Within hybrid DFT (HSE06), a Si vacancy near the interface of SiO2 on Si(111) (0.9 Å into the Si from interface 1, at a site bonded to 1 O + 3 Si) (remark: one site in one model; shallow levels aren't counted; includes a wider rearrangement of the stack; the carrier is trapped on other atoms nearby; its rebonding leaves an atom further out short of a bond; a broken-symmetry spin state) is found to have a stable charge with the Fermi level at the VBM of Si of 0.00 e.